Relaxed structures from a DFT study of Ta(NMe2)5 adsorbed on fluorinated rutile TiO2(110), with 5.2 terminal F and 5.2 bridging F per nm²

They can include metastable forms and reference structures, such as a clean host or a free molecule. Learned potentials proposed many of the starting structures, and made any amorphous part.

A slab (C10F12H42N5O72TaTi36), relaxed in r2SCAN+rVV10 with the first 54 atoms held:
178
Lattice="10.9719 0 0 3.3121 10.4601 0 0 0 35" pbc="T T F"
H 0.694 0.504 5
H 3.074 2.247 5
H 5.455 3.991 5
H 7.835 5.734 5
H 10.216 7.477 5
H 12.597 9.221 5
H 6.2 1.511 5.433
O 2.484 1.582 5.391
O 4.865 3.325 5.391
H 8.581 3.255 5.433
H 10.962 4.998 5.433
O 7.245 5.068 5.391
H 2.371 6.741 5.433
O 9.626 6.812 5.391
H 4.751 8.485 5.433
O 12.007 8.555 5.391
H 7.132 10.228 5.433
O 3.415 10.299 5.391
O 6.676 0.872 6.001
O 9.057 2.615 6.001
O 11.438 4.358 6.001
O 2.846 6.102 6.001
O 5.227 7.845 6.001
O 7.608 9.588 6.001
Ti 0 0 7.27
Ti 5.486 0 7.27
O 9.032 0.152 7.27
O 4.321 1.591 7.27
Ti 2.381 1.743 7.27
Ti 7.867 1.743 7.27
O 11.413 1.895 7.27
O 6.701 3.335 7.27
Ti 4.761 3.487 7.27
Ti 10.247 3.487 7.27
O 2.821 3.639 7.27
O 9.082 5.078 7.27
Ti 1.656 5.23 7.27
Ti 7.142 5.23 7.27
O 5.202 5.382 7.27
O 11.463 6.821 7.27
Ti 4.037 6.973 7.27
Ti 9.523 6.973 7.27
O 7.583 7.125 7.27
O 2.871 8.565 7.27
Ti 6.417 8.717 7.27
Ti 11.903 8.717 7.27
O 9.963 8.869 7.27
O 5.252 10.308 7.27
O 6.676 0.872 8.538
O 9.057 2.615 8.538
O 11.438 4.358 8.538
O 2.846 6.102 8.538
O 5.227 7.845 8.538
O 7.608 9.588 8.538
O 2.402 1.732 9.3
O 4.779 3.474 9.295
O 7.162 5.218 9.294
O 9.541 6.961 9.294
O 11.927 8.707 9.296
O 3.331 10.448 9.294
O 8.623 0.724 10.536
Ti 6.693 0.87 10.476
O 4.761 1.002 10.549
O 11.005 2.467 10.535
Ti 9.082 2.605 10.476
O 7.143 2.746 10.55
O 2.413 4.21 10.534
Ti 11.457 4.355 10.476
O 9.525 4.489 10.55
O 4.794 5.954 10.537
Ti 2.869 6.092 10.477
O 11.905 6.232 10.549
O 7.174 7.698 10.536
Ti 5.246 7.843 10.477
O 9.555 9.442 10.534
Ti 7.631 9.579 10.476
Ti 13.153 9.609 10.546
O 5.694 9.72 10.548
Ti 1.261 0.9 10.59
Ti 3.636 2.64 10.558
Ti 6.026 4.39 10.578
Ti 8.403 6.13 10.567
Ti 10.777 7.87 10.595
O 3.313 7.974 10.551
O 4.773 3.481 11.838
O 7.157 5.226 11.835
O 9.538 6.971 11.838
O 11.914 8.712 11.836
O 3.33 10.454 11.836
O 2.392 1.738 11.85
O 6.688 0.86 12.52
O 9.082 2.601 12.52
O 11.459 4.344 12.525
O 2.861 6.078 12.523
O 5.247 7.838 12.522
O 7.625 9.577 12.524
Ti 5.472 0.032 13.7
Ti 7.842 1.79 13.696
Ti 10.223 3.533 13.699
Ti 12.606 5.274 13.704
Ti 4.012 7.018 13.699
Ti 6.398 8.754 13.701
O 9.028 0.168 13.801
O 4.352 1.553 13.806
O 11.414 1.909 13.83
O 6.741 3.299 13.774
O 2.816 3.646 13.835
O 9.118 5.044 13.787
O 5.202 5.4 13.799
O 11.498 6.784 13.794
O 7.58 7.142 13.817
O 2.9 8.519 13.769
O 9.96 8.884 13.814
O 5.294 10.274 13.801
Ti 10.955 0.041 13.851
Ti 2.376 1.768 13.913
Ti 4.744 3.521 13.859
Ti 7.123 5.265 13.899
Ti 9.51 7.004 13.906
Ti 11.895 8.752 13.9
F 6.701 0.862 15.027
F 9.062 2.614 15.026
F 11.442 4.351 15.033
F 2.865 6.095 15.032
F 5.234 7.833 15.028
F 7.63 9.578 15.032
F 4.838 3.475 15.643
F 3.326 10.371 15.633
F 2.411 1.698 15.71
F 7.176 5.184 15.667
F 9.558 6.937 15.674
F 11.945 8.686 15.669
H 5.062 10.008 16.917
H 10.147 1.515 16.982
H 5.497 1.796 16.992
H 3.095 3.756 16.976
H 1.659 4.797 17.103
H 6.471 8.941 17.124
H 4.531 0.352 17.35
H 11.192 2.914 17.289
C 5.595 9.376 17.622
C 2.508 4.373 17.653
C 5.114 1.157 17.791
C 10.588 2.142 17.76
H 4.938 8.532 17.888
H 3.131 5.224 17.968
H 13.737 9.992 18.151
H 5.983 0.716 18.303
H 9.76 2.631 18.296
H 5.292 3.743 18.255
N 11.379 1.342 18.677
N 4.317 1.928 18.727
N 2.056 3.613 18.794
N 5.985 10.117 18.798
C 10.645 0.141 19.038
H 11.239 4.715 19.021
C 5.047 3.12 19.125
H 7.782 9.048 19.102
Ta 2.354 1.635 19.213
H 9.681 0.413 19.49
H 5.998 2.836 19.596
C 12.115 4.392 19.603
C 6.863 9.331 19.637
H 3.548 9.993 19.747
H 4.469 3.719 19.829
H 6.37 8.396 19.94
H 12.608 5.304 19.97
H 11.759 3.824 20.463
H 7.148 9.877 20.537
N 2.323 1.627 21.182
H 11.206 1.455 21.346
H 4.407 1.794 21.408
C 1.117 1.507 21.981
C 3.505 1.745 22.016
H 1.149 0.604 22.606
H 3.456 2.647 22.641
H 3.592 0.881 22.689
H 1.008 2.37 22.652

A slab (C10F12H42N5O72TaTi36, net moment 2 μB), relaxed in r2SCAN+rVV10 with the first 54 atoms held:
178
Lattice="10.9719 0 0 3.3121 10.4601 0 0 0 35" pbc="T T F"
H 0.694 0.504 5
H 3.074 2.247 5
H 5.455 3.991 5
H 7.835 5.734 5
H 10.216 7.477 5
H 12.597 9.221 5
H 6.2 1.511 5.433
O 2.484 1.582 5.391
O 4.865 3.325 5.391
H 8.581 3.255 5.433
H 10.962 4.998 5.433
O 7.245 5.068 5.391
H 2.371 6.741 5.433
O 9.626 6.812 5.391
H 4.751 8.485 5.433
O 12.007 8.555 5.391
H 7.132 10.228 5.433
O 3.415 10.299 5.391
O 6.676 0.872 6.001
O 9.057 2.615 6.001
O 11.438 4.358 6.001
O 2.846 6.102 6.001
O 5.227 7.845 6.001
O 7.608 9.588 6.001
Ti 0 0 7.27
Ti 5.486 0 7.27
O 9.032 0.152 7.27
O 4.321 1.591 7.27
Ti 2.381 1.743 7.27
Ti 7.867 1.743 7.27
O 11.413 1.895 7.27
O 6.701 3.335 7.27
Ti 4.761 3.487 7.27
Ti 10.247 3.487 7.27
O 2.821 3.639 7.27
O 9.082 5.078 7.27
Ti 1.656 5.23 7.27
Ti 7.142 5.23 7.27
O 5.202 5.382 7.27
O 11.463 6.821 7.27
Ti 4.037 6.973 7.27
Ti 9.523 6.973 7.27
O 7.583 7.125 7.27
O 2.871 8.565 7.27
Ti 6.417 8.717 7.27
Ti 11.903 8.717 7.27
O 9.963 8.869 7.27
O 5.252 10.308 7.27
O 6.676 0.872 8.538
O 9.057 2.615 8.538
O 11.438 4.358 8.538
O 2.846 6.102 8.538
O 5.227 7.845 8.538
O 7.608 9.588 8.538
O 2.4 1.733 9.301
O 4.78 3.476 9.302
O 7.161 5.22 9.302
O 9.542 6.963 9.303
O 11.924 8.707 9.302
O 3.333 10.451 9.302
O 8.624 0.725 10.538
Ti 6.694 0.868 10.466
O 11.005 2.467 10.539
Ti 9.077 2.609 10.467
O 2.412 4.21 10.539
Ti 11.455 4.354 10.467
O 4.793 5.954 10.539
Ti 2.866 6.094 10.469
O 7.173 7.697 10.54
Ti 5.244 7.839 10.468
O 9.555 9.442 10.539
Ti 7.626 9.581 10.464
Ti 1.248 0.892 10.557
O 4.761 1.003 10.551
Ti 3.638 2.642 10.568
O 7.143 2.747 10.551
Ti 6.024 4.389 10.573
O 9.524 4.49 10.551
Ti 8.398 6.127 10.582
O 11.905 6.233 10.553
Ti 10.771 7.866 10.58
O 3.312 7.976 10.551
Ti 13.144 9.603 10.572
O 5.693 9.72 10.55
O 2.395 1.734 11.848
O 4.773 3.479 11.846
O 7.159 5.221 11.845
O 9.539 6.966 11.846
O 11.92 8.712 11.843
O 3.329 10.452 11.843
O 6.699 0.86 12.519
O 9.079 2.604 12.524
O 11.456 4.346 12.525
O 2.867 6.085 12.528
O 5.244 7.828 12.525
O 7.627 9.571 12.518
Ti 7.923 1.688 13.697
Ti 10.288 3.449 13.696
Ti 1.704 5.179 13.702
Ti 4.081 6.92 13.706
Ti 6.462 8.659 13.69
Ti 8.849 10.406 13.677
O 9.035 0.169 13.798
O 4.361 1.551 13.817
O 11.411 1.909 13.816
O 6.735 3.295 13.814
O 2.813 3.648 13.804
O 9.119 5.041 13.818
O 5.204 5.398 13.801
O 11.499 6.786 13.82
O 7.579 7.137 13.804
O 2.905 8.521 13.805
O 9.963 8.882 13.797
O 5.293 10.27 13.802
Ti 2.416 1.704 13.857
Ti 4.807 3.439 13.869
Ti 7.179 5.186 13.904
Ti 9.563 6.934 13.904
Ti 11.947 8.67 13.902
Ti 3.36 10.412 13.851
F 6.701 0.848 15.029
F 9.065 2.606 15.038
F 11.451 4.358 15.038
F 2.867 6.083 15.047
F 5.246 7.841 15.042
F 7.632 9.572 15.03
F 2.403 1.718 15.675
F 4.754 3.508 15.662
F 7.143 5.229 15.684
F 9.518 6.993 15.682
F 11.91 8.74 15.681
F 3.335 10.426 15.654
H 4.189 1.068 16.632
H 10.953 2.084 16.561
H 5.773 1.722 17.074
H 5.139 10.053 17.082
H 11.98 3.338 17.249
H 6.633 9.091 17.219
H 5.408 0.032 17.429
C 4.973 1.042 17.382
C 11.212 2.606 17.482
H 3.438 4.997 17.686
C 5.712 9.393 17.732
H 10.364 0.15 17.797
H 10.315 3.121 17.851
H 5.131 8.476 17.898
H 4.632 3.77 18.075
N 0.716 1.644 18.471
C 3.857 4.398 18.504
C 10.669 0.631 18.73
N 4.464 1.428 18.671
H 12.322 5.092 18.866
N 6.005 10.023 19.007
N 2.826 3.6 19.14
H 9.785 1.096 19.184
H 4.31 5.093 19.226
Ta 2.485 1.641 19.315
H 7.808 8.958 19.28
H 6.248 2.251 19.382
H 3.38 10.321 19.408
C 5.498 1.505 19.676
C 1.77 4.465 19.661
H 6.018 0.542 19.769
C 6.872 9.188 19.808
H 6.381 8.226 20.005
H 11.929 3.88 20.098
H 2.17 5.131 20.437
H 5.091 1.781 20.65
H 7.107 9.665 20.76
H 4.5 10.177 21.242
N 2.319 1.491 21.28
H 3.382 3.249 21.726
C 1.524 0.475 21.948
C 2.826 2.463 22.234
H 0.642 0.915 22.432
H 5.427 10.434 22.727
H 2.005 2.928 22.798
H 3.491 1.98 22.962

A slab (C10F12H42N5O72TaTi36), relaxed in r2SCAN+rVV10 with the first 54 atoms held:
178
Lattice="10.9719 0 0 3.3121 10.4601 0 0 0 35" pbc="T T F"
H 0.694 0.504 5
H 3.074 2.247 5
H 5.455 3.991 5
H 7.835 5.734 5
H 10.216 7.477 5
H 12.597 9.221 5
H 6.2 1.511 5.433
O 2.484 1.582 5.391
O 4.865 3.325 5.391
H 8.581 3.255 5.433
H 10.962 4.998 5.433
O 7.245 5.068 5.391
H 2.371 6.741 5.433
O 9.626 6.812 5.391
H 4.751 8.485 5.433
O 12.007 8.555 5.391
H 7.132 10.228 5.433
O 3.415 10.299 5.391
O 6.676 0.872 6.001
O 9.057 2.615 6.001
O 11.438 4.358 6.001
O 2.846 6.102 6.001
O 5.227 7.845 6.001
O 7.608 9.588 6.001
Ti 0 0 7.27
Ti 5.486 0 7.27
O 9.032 0.152 7.27
O 4.321 1.591 7.27
Ti 2.381 1.743 7.27
Ti 7.867 1.743 7.27
O 11.413 1.895 7.27
O 6.701 3.335 7.27
Ti 4.761 3.487 7.27
Ti 10.247 3.487 7.27
O 2.821 3.639 7.27
O 9.082 5.078 7.27
Ti 1.656 5.23 7.27
Ti 7.142 5.23 7.27
O 5.202 5.382 7.27
O 11.463 6.821 7.27
Ti 4.037 6.973 7.27
Ti 9.523 6.973 7.27
O 7.583 7.125 7.27
O 2.871 8.565 7.27
Ti 6.417 8.717 7.27
Ti 11.903 8.717 7.27
O 9.963 8.869 7.27
O 5.252 10.308 7.27
O 6.676 0.872 8.538
O 9.057 2.615 8.538
O 11.438 4.358 8.538
O 2.846 6.102 8.538
O 5.227 7.845 8.538
O 7.608 9.588 8.538
O 2.4 1.737 9.308
O 4.776 3.479 9.302
O 7.16 5.223 9.301
O 9.539 6.965 9.3
O 11.926 8.712 9.302
O 3.33 10.454 9.302
O 8.621 0.728 10.542
Ti 6.691 0.873 10.467
O 4.759 1.008 10.549
O 11.002 2.471 10.54
Ti 9.078 2.61 10.468
O 7.14 2.751 10.55
O 2.41 4.213 10.538
Ti 11.453 4.359 10.467
O 9.522 4.493 10.549
O 4.792 5.959 10.541
Ti 2.866 6.095 10.467
O 11.902 6.237 10.549
O 7.172 7.703 10.541
Ti 5.243 7.847 10.465
O 9.553 9.446 10.538
Ti 7.628 9.584 10.465
Ti 13.147 9.61 10.546
O 5.693 9.726 10.548
Ti 1.256 0.903 10.59
Ti 3.634 2.645 10.56
Ti 6.024 4.394 10.58
Ti 8.399 6.134 10.568
Ti 10.772 7.872 10.598
O 3.311 7.979 10.55
O 4.77 3.483 11.847
O 7.156 5.228 11.842
O 9.536 6.976 11.844
O 11.911 8.717 11.842
O 3.331 10.456 11.845
O 2.387 1.744 11.864
O 6.681 0.87 12.523
O 9.074 2.61 12.52
O 11.452 4.352 12.524
O 2.856 6.087 12.519
O 5.243 7.852 12.518
O 7.625 9.59 12.523
Ti 5.479 0.03 13.699
Ti 7.844 1.79 13.692
Ti 10.223 3.533 13.695
Ti 12.609 5.271 13.694
Ti 4.013 7.018 13.688
Ti 6.405 8.749 13.686
Ti 10.959 0.041 13.844
O 9.027 0.178 13.811
O 4.343 1.562 13.835
O 11.403 1.915 13.835
O 6.731 3.307 13.79
O 2.809 3.659 13.83
O 9.113 5.054 13.797
O 5.198 5.412 13.794
O 11.492 6.791 13.805
O 7.575 7.152 13.814
O 2.895 8.527 13.769
O 9.957 8.894 13.817
O 5.299 10.29 13.821
Ti 2.375 1.772 13.908
Ti 4.745 3.524 13.857
Ti 7.123 5.266 13.897
Ti 9.515 7.003 13.905
Ti 11.899 8.752 13.9
F 6.702 0.865 15.033
F 9.049 2.63 15.027
F 11.438 4.355 15.035
F 2.866 6.112 15.026
F 5.233 7.843 15.029
F 7.63 9.576 15.038
F 3.343 10.356 15.638
F 2.37 1.756 15.736
F 4.804 3.518 15.654
F 7.16 5.21 15.675
F 9.542 6.956 15.682
F 11.942 8.696 15.678
H 5.339 10.128 16.616
H 10.035 1.443 16.86
H 5.586 1.845 16.948
H 3.126 4.133 16.923
H 1.65 5.116 16.939
H 4.382 0.56 17.001
H 6.489 8.845 17.136
H 10.869 2.962 17.206
C 5.646 9.478 17.43
C 4.989 1.222 17.613
C 2.442 4.688 17.56
H 4.804 8.803 17.646
C 10.376 2.103 17.656
H 2.983 5.53 18.015
H 5.34 3.758 18.133
H 13.801 9.945 18.068
H 5.681 0.608 18.21
H 9.491 2.451 18.208
N 4.162 2.049 18.474
N 11.276 1.391 18.561
N 1.862 3.835 18.581
H 11.04 4.945 18.631
N 5.959 10.24 18.606
C 10.661 0.128 18.939
Ta 2.204 1.924 18.961
C 4.942 3.176 18.972
H 7.66 9.18 19.168
C 11.801 4.551 19.316
H 9.68 0.322 19.393
H 5.795 2.822 19.568
H 4.332 3.832 19.597
C 6.686 9.473 19.582
H 3.613 10.05 19.667
H 6.149 8.542 19.807
H 12.235 5.405 19.855
H 11.304 3.904 20.039
H 6.84 10.04 20.498
N 2.135 1.842 20.93
H 11.017 1.713 21.1
H 4.222 1.977 21.19
C 0.923 1.823 21.732
C 3.306 2.003 21.777
H 11.797 2.751 22.312
H 3.269 2.953 22.326
H 0.951 0.99 22.446
H 3.352 1.196 22.52

A slab (C10F12H42N5O72TaTi36, net moment 2 μB), relaxed in r2SCAN+rVV10 with the first 54 atoms held:
178
Lattice="10.9719 0 0 3.3121 10.4601 0 0 0 35" pbc="T T F"
H 0.694 0.504 5
H 3.074 2.247 5
H 5.455 3.991 5
H 7.835 5.734 5
H 10.216 7.477 5
H 12.597 9.221 5
H 6.2 1.511 5.433
O 2.484 1.582 5.391
O 4.865 3.325 5.391
H 8.581 3.255 5.433
H 10.962 4.998 5.433
O 7.245 5.068 5.391
H 2.371 6.741 5.433
O 9.626 6.812 5.391
H 4.751 8.485 5.433
O 12.007 8.555 5.391
H 7.132 10.228 5.433
O 3.415 10.299 5.391
O 6.676 0.872 6.001
O 9.057 2.615 6.001
O 11.438 4.358 6.001
O 2.846 6.102 6.001
O 5.227 7.845 6.001
O 7.608 9.588 6.001
Ti 0 0 7.27
Ti 5.486 0 7.27
O 9.032 0.152 7.27
O 4.321 1.591 7.27
Ti 2.381 1.743 7.27
Ti 7.867 1.743 7.27
O 11.413 1.895 7.27
O 6.701 3.335 7.27
Ti 4.761 3.487 7.27
Ti 10.247 3.487 7.27
O 2.821 3.639 7.27
O 9.082 5.078 7.27
Ti 1.656 5.23 7.27
Ti 7.142 5.23 7.27
O 5.202 5.382 7.27
O 11.463 6.821 7.27
Ti 4.037 6.973 7.27
Ti 9.523 6.973 7.27
O 7.583 7.125 7.27
O 2.871 8.565 7.27
Ti 6.417 8.717 7.27
Ti 11.903 8.717 7.27
O 9.963 8.869 7.27
O 5.252 10.308 7.27
O 6.676 0.872 8.538
O 9.057 2.615 8.538
O 11.438 4.358 8.538
O 2.846 6.102 8.538
O 5.227 7.845 8.538
O 7.608 9.588 8.538
O 2.399 1.735 9.313
O 4.788 3.479 9.304
O 7.158 5.222 9.322
O 9.542 6.965 9.316
O 11.922 8.71 9.323
O 3.328 10.445 9.306
O 8.624 0.723 10.547
Ti 1.166 0.83 10.486
Ti 6.691 0.862 10.462
O 4.755 1.009 10.548
O 11.009 2.463 10.538
Ti 3.644 2.647 10.495
Ti 9.068 2.612 10.461
O 2.412 4.202 10.537
Ti 11.458 4.34 10.466
O 4.792 5.952 10.547
Ti 2.855 6.098 10.46
O 7.173 7.697 10.547
Ti 5.242 7.833 10.461
O 9.553 9.44 10.545
Ti 7.619 9.584 10.461
O 5.688 9.726 10.548
O 7.14 2.75 10.562
Ti 6.019 4.392 10.62
O 9.521 4.491 10.555
Ti 8.372 6.107 10.586
O 11.9 6.233 10.556
Ti 10.725 7.832 10.574
O 3.306 7.978 10.561
Ti 13.071 9.555 10.633
O 0.02 0.011 11.85
O 4.757 3.481 11.85
O 2.402 1.728 11.865
O 7.163 5.222 11.863
O 9.538 6.967 11.86
O 11.917 8.707 11.864
O 6.687 0.864 12.519
O 9.095 2.606 12.527
O 11.455 4.344 12.532
O 2.855 6.07 12.526
O 5.239 7.843 12.518
O 7.623 9.584 12.525
Ti 2.421 1.704 13.657
Ti 7.895 1.727 13.687
Ti 10.265 3.48 13.714
Ti 1.669 5.217 13.711
Ti 4.052 6.951 13.687
Ti 6.444 8.689 13.69
Ti 8.827 10.439 13.698
O 9.025 0.169 13.803
O 4.36 1.556 13.841
O 6.736 3.297 13.837
O 9.116 5.039 13.847
O 5.203 5.408 13.794
O 11.501 6.787 13.845
O 7.574 7.143 13.824
O 2.907 8.526 13.829
O 9.962 8.891 13.831
O 5.291 10.273 13.838
O 11.459 1.93 13.891
Ti 4.776 3.477 13.857
O 2.783 3.615 13.883
Ti 7.154 5.215 13.943
Ti 9.545 6.959 13.916
Ti 11.927 8.71 13.944
Ti 3.338 10.45 13.861
F 6.709 0.86 15.038
F 5.237 7.825 15.038
F 9.078 2.59 15.064
F 11.435 4.375 15.076
F 2.875 6.081 15.061
F 7.618 9.572 15.062
F 10.946 0.023 15.664
F 4.735 3.569 15.662
F 7.122 5.244 15.732
F 9.506 7.009 15.71
F 11.92 8.74 15.734
F 2.67 1.428 16.025
H 11.618 2.283 16.376
H 2.296 3.535 16.399
H 6.418 2.275 16.825
H 3.926 8.406 16.886
H 9.214 9.343 16.923
H 6.387 7.639 16.951
H 7.116 0.067 17.325
H 10.42 1.544 17.4
C 11.203 2.298 17.372
C 2.442 3.89 17.407
H 3.417 4.371 17.442
N 5.149 0.764 17.587
H 10.777 3.277 17.604
C 9.452 10.144 17.623
C 5.807 2.065 17.703
H 1.667 4.606 17.687
H 7.566 8.711 17.663
N 5.576 9.457 17.654
Ta 3.2 0.684 17.825
H 5.088 2.879 17.781
C 6.536 8.361 17.758
C 4.208 8.992 17.762
H 3.515 9.826 17.827
N 1.236 1.896 18.38
N 2.483 2.766 18.378
H 6.457 2.081 18.59
H 4.106 8.351 18.65
H 9.534 9.722 18.634
H 6.439 7.855 18.727
H 10.753 1.064 19.57
H 3.825 3.776 19.576
C 11.526 1.824 19.677
C 2.829 3.349 19.687
N 3.471 0.298 19.82
H 11.045 2.774 19.93
H 2.134 4.149 19.95
H 5.257 1.398 20.061
H 5.053 9.587 20.117
H 1.224 1.513 20.468
H 2.866 2.595 20.461
C 4.592 0.748 20.623
C 5.931 9.935 20.657
H 6.482 9.058 21.026
H 8.489 10.351 20.987
H 4.26 1.295 21.521
H 2.276 0.016 21.555
